Simulation summary

compound	symmetry	case	functional	remark	result
tetragonal AuAg2	I4/mmm	(001) biaxial strain, ε = +1%	HSEsol+SOC	-	density of electronic states g(E) within roughly 0.2 eV on either side of the Fermi level 0.195 states/eV per atom; mean Fermi speed 14.19 10⁵ m/s; ΔE vs. the undeformed cell 1.427 meV/atom; average in-plane stress (σxx + σyy)/2 (tensile > 0) 1.000 GPa
tetragonal SnCuY2	P4/mmm	in the Y2AgSn lattice	revTPSS	-	density of electronic states g(E) within roughly 0.2 eV on either side of the Fermi level 0.919 states/eV per atom; mean Fermi speed 2.840 10⁵ m/s
orthorhombic ordered Ga1.5Al0.5NAs	Fmm2	-	GGA-PBEsol	-	density of electronic states g(E) within roughly 0.2 eV on either side of the Fermi level 0.177 states/eV per atom
tetragonal InPtTi2	P4/mmm	-	r²SCAN	-	density of electronic states g(E) within roughly 0.2 eV on either side of the Fermi level 1.081 states/eV per atom; mean Fermi speed 3.477 10⁵ m/s
tetragonal CuAu2	I4/mmm	-	LDA	-	density of electronic states g(E) within roughly 0.2 eV on either side of the Fermi level 0.300 states/eV per atom; mean Fermi speed 10.55 10⁵ m/s
tetragonal Ir2RhTa	P4/mmm	-	WC	-	density of electronic states g(E) within roughly 0.2 eV on either side of the Fermi level 0.404 states/eV per atom; mean Fermi speed 5.975 10⁵ m/s
tetragonal Zn2RuCa	P4/mmm	-	SCAN	-	density of electronic states g(E) within roughly 0.2 eV on either side of the Fermi level 0.483 states/eV per atom; mean Fermi speed 3.107 10⁵ m/s
ε1-tricopper germanide	Pmmn	-	r²SCAN	-	density of electronic states g(E) within roughly 0.2 eV on either side of the Fermi level 0.265 states/eV per atom
tetragonal ordered TaTiGe0.5Si0.5	P4mm	+1.5% shear deformation between [110] and [001]	r²SCAN	-	density of electronic states g(E) within roughly 0.2 eV on either side of the Fermi level 0.516 states/eV per atom; ΔE vs. the undeformed cell 0.857 meV/atom; σ_shear 1.118 GPa
Nb2MoRu4Ir	P4/mmm	-	LDA	-	density of electronic states g(E) within roughly 0.2 eV on either side of the Fermi level 1.034 states/eV per atom
cubic AgAuSrBa	F-43m	-	WC	-	density of electronic states g(E) within roughly 0.2 eV on either side of the Fermi level 0.671 states/eV per atom; mean Fermi speed 5.495 10⁵ m/s
rhombohedral Al3PtTa2	R-3m	-	LDA	-	density of electronic states g(E) within roughly 0.2 eV on either side of the Fermi level 0.444 states/eV per atom
C15 Co2Ti	-	-	GGA-PBEsol	-	density of electronic states g(E) within roughly 0.2 eV on either side of the Fermi level 1.381 states/eV per atom
Mo5W	C2/m	-	r²SCAN	-	density of electronic states g(E) within roughly 0.2 eV on either side of the Fermi level 0.533 states/eV per atom
hexagonal strontium disilicide (SrSi2)	P63mc	-	WC	-	density of electronic states g(E) within roughly 0.2 eV on either side of the Fermi level 0.150 states/eV per atom
B19 CdAu	Pmma	-	r²SCAN	-	density of electronic states g(E) within roughly 0.2 eV on either side of the Fermi level 0.281 states/eV per atom; mean Fermi speed 12.88 10⁵ m/s; orientationally averaged unscreened plasma frequency 8.980 eV; direction-averaged ρλ 9.063 10⁻¹⁶ Ω m²
orthorhombic MoSnGe2	Pmc21	in the SnPbGe2 lattice	AM05	-	density of electronic states g(E) within roughly 0.2 eV on either side of the Fermi level 0.800 states/eV per atom; degree of spin polarisation around EF 5.82 %; largest single-site spin moment (m_max) 0.647 Bohr magnetons
rhombohedral GeSi3C3Sn	R3m	-	GGA-PBEsol	-	density of electronic states g(E) within roughly 0.2 eV on either side of the Fermi level 0.140 states/eV per atom; arithmetic mean of the Voigt and Reuss shear moduli 74.78 GPa; Young's modulus (Voigt–Reuss–Hill average) 190.6 GPa; c11 242.4 GPa; c12 60.95 GPa; c13 88.30 GPa
tetragonal AgPd5S	P4/mmm	-	r²SCAN	doubtful	density of electronic states g(E) within roughly 0.2 eV on either side of the Fermi level 0.499 states/eV per atom
fluorite-type In2Pt	-	-	BLYP	-	density of electronic states g(E) within roughly 0.2 eV on either side of the Fermi level 0.473 states/eV per atom; mean Fermi speed 9.107 10⁵ m/s
cubic ZnAu7	Fm-3m	-	PBEsol+SOC	-	density of electronic states g(E) within roughly 0.2 eV on either side of the Fermi level 0.334 states/eV per atom
tetragonal HfScO	P4/nmm	-	optB86b-vdW	-	density of electronic states g(E) within roughly 0.2 eV on either side of the Fermi level 0.550 states/eV per atom
monoclinic Al2C3	C2/m	-	GGA-PBEsol	doubtful: it relaxed to a cell whose proportions differ from the given one's by over 8%	density of electronic states g(E) within roughly 0.2 eV on either side of the Fermi level 0.216 states/eV per atom; arithmetic mean of the Voigt and Reuss shear moduli 110.4 GPa; Young's modulus (Voigt–Reuss–Hill average) 271.7 GPa; isotropic Poisson ratio (VRH) 0.231; polycrystalline longitudinal elastic wave velocity vl 9.827 km/s; polycrystalline transverse sound velocity 5.813 km/s
HfZrZnGa	I-4m2	-	r²SCAN	-	density of electronic states g(E) within roughly 0.2 eV on either side of the Fermi level 0.659 states/eV per atom; mean Fermi speed 3.913 10⁵ m/s
tetragonal Al4Co3Ir	P4/mmm	-	r²SCAN	-	density of electronic states g(E) within roughly 0.2 eV on either side of the Fermi level 0.441 states/eV per atom
TaMoInC	P-3m1	-	r²SCAN	-	density of electronic states g(E) within roughly 0.2 eV on either side of the Fermi level 0.503 states/eV per atom
hexagonal Cu2Pt3La	P6/mmm	-	LDA	-	density of electronic states g(E) within roughly 0.2 eV on either side of the Fermi level 0.483 states/eV per atom
monoclinic AuAsS2	Cm	-	rev-vdW-DF2	-	density of electronic states g(E) within roughly 0.2 eV on either side of the Fermi level 0.159 states/eV per atom; mean Fermi speed 2.879 10⁵ m/s
cubic IrNbHfTi	F-43m	-	r2SCAN+SOC	-	density of electronic states g(E) within roughly 0.2 eV on either side of the Fermi level 1.039 states/eV per atom; mean Fermi speed 3.679 10⁵ m/s
cubic SnPd2Li	Fm-3m	-	optB86b-vdW	-	density of electronic states g(E) within roughly 0.2 eV on either side of the Fermi level 0.402 states/eV per atom; mean Fermi speed 8.621 10⁵ m/s
orthorhombic Al3AuSc2	Pmm2	-	GAM	-	density of electronic states g(E) within roughly 0.2 eV on either side of the Fermi level 0.581 states/eV per atom
hexagonal Pd2Ge	-	(0001) biaxial strain, ε = -1%	rev-vdW-DF2	-	density of electronic states g(E) within roughly 0.2 eV on either side of the Fermi level 0.224 states/eV per atom; ΔE vs. the undeformed cell 0.843 meV/atom; average in-plane stress (σxx + σyy)/2 (tensile > 0) -1.109 GPa